Crystal & Symmetry & Theory & abs. cross section per particle volume (small sphere in water, 400–700 nm) [μm²/μm³] & abs. cross section per particle volume (small sphere in water, 700–1350 nm) [μm²/μm³] \\
\hline
Ca-In-Sn compound Ca$_2$In$_3$Sn & Pmm2 & r2SCAN & 16 & 3.9 \\